{"compound": "θ-aluminium oxide", "space_group": "C2/m", "method": "DD-r2SCANH", "theoretical E_g (direct) [eV]": 8.766, "measured": "Al2O3 (α, R-3c): band gap 8.7 eV (single crystal)"}